Computed values

Formula	System	Theory	Remark	Electromechanical coupling kt² [%]
wurtzite AlN with substitutional Ca (4.17% of cations) and substitutional O (4.17% of anions)	relaxed lattice parameters and positions (zero stress), one Al46Ca2N46O2 SQS, no configurational averaging	r²SCAN	the same calculation in r2SCAN+rVV10 missed its lab check	7.6
hexagonal wurtzite ZnO with 2.08% oxygen deficiency in the form of uncompensated vacancies	fully relaxed Zn48O47 supercell	r²SCAN	not checked against measurements	7.1